Calculated properties

| Compound | Space group | System | Theory | Average DOS within approximately ±0.4 eV of the Fermi level [states/eV per atom] |
|---|---|---|---|---|
| ZrSnSe₂S₂ | Pm, #6 | superlattice with a 1 + 1 repeat | LDA | 0.208 |
| Ti₂AlSb | Pmmm, #47 | - | PBEsol | 0.801 |
| HfZrCN | C2/m, #12 | superlattice with a 1 + 1 repeat | PBEsol+SOC | 0.237 |
| Co₂Cu₂AlGaAs₂ | P2₁, #4 | superlattice with a 2 + 2 repeat | PBE | 0.446 |
| W2Ta2S3Te3Se2 | P3m1 | - | rVV10 | 0.495 |
| PdPtGeSi | Pm | 1 + 1 superlattice | vdW-DF-cx | 0.265 |
| PdNiGeSi | Pm | - | PBEsol | 0.283 |
| Ga₂AlInN₂As₂ | P3m1, #156 | superlattice with a 1 + 1 repeat | rSCAN | 0.181 |